Calculated properties

r²SCAN gives a Zn atom (bonded to 4 O; 2.56 Å from the defect) at an O vacancy holding two H (charge +2; as one H on metal and a hydroxyl; the missing O was bonded to 4 Zn; nearest metals Zn at 1.9 Å, Zn at 1.9 Å, Zn at 2.3 Å, Zn at 2.9 Å and Zn at 3.1 Å) in amorphous Ga-Zn oxide (Ga:Zn = 1:5) (remark: such values missed their lab check; a learned potential made the glass) a ⁶⁷Zn quadrupole coupling constant (C_Q) of 25.0 MHz and a quadrupole asymmetry parameter η of 0.53.